Simulation summary

Formula  Space group  Case  Method  Defect formation energy [eV]
Ag2SeSnTe2  Cmc21  V_Ag (q = 0) center, under silver-rich conditions  r²SCAN+rVV10  0.35
chalcopyrite InLiTe2  -  V_Te (q = 0) center, under tellurium-rich conditions  r²SCAN+rVV10  2.17